Compound & Symmetry & Case & Functional & Remark & Hole mass (harmonic mean over directions) [m_e] \\
\hline
cubic ordered Zr$_{0.75}$Ti$_{0.25}$O$_2$ & P$\bar{4}$3m, #215 & at 2.5 GPa & DFT-HSE06 & doubtful & 2.273 \\
trigonal ordered GaSi$_{0.5}$Ge$_{0.5}$O$_3$ & P31m, #157 & - & DFT-PBEsol & - & 0.981 \\